DFT results

Cu3AgCd2Ge2Se4Te4 (P1) by DFT-HSE06 => average distance d_avg from Cu to the 4 nearest atoms 2.526 angstrom
HfTiGaC (P-3m1), Ge_C (next to 6 Ti), 1 of 8 replaced by DFT-r2SCAN => energy of substitution 3.0 eV
Cu3Nb2O8 (P-1), vanadium substitutional on Nb, 1 of 4 replaced by DFT-PBEsol (remark: not the ground state) => lattice constant a 5.129 angstrom, lattice parameter b 5.403 angstrom, c-axis lattice parameter 5.962 angstrom, ⟨d⟩ from the doped site to its 6 NNs 1.937 angstrom, relative change in mean atomic volume -2.542 %
Ruddlesden-Popper Sr3Fe2O6(101) surface (I4/mmm), thickness t = 7.5 Å by HSEsol (remark: not the ground state; doubtful: this k-mesh is coarse for a metal) => ionisation energy 4.7 eV